{"compound": "Ba2PtFeZn6", "space_group": "Fm-3m", "system": "P = 2 GPa", "method": "DFT-r2SCAN", "N(E) within ~0.2 eV of E_F [states/eV per atom]": 0.479}
{"compound": "SnHg2ZnTe4", "space_group": "R3m", "method": "DFT-PBEsol", "N(E) within ~0.2 eV of E_F [states/eV per atom]": 0.298}